DFT results

We ran DFT (r2SCAN) on ordered As-for-W substitution (1 per 16 W sites) in W in Im-3m, cubic (neutral W$_{15}$As supercell, space group Pm-3m) (remark: good to about 1 Å³) and found that its volume change per As atom relative to the pure host is -1.6 Å^3.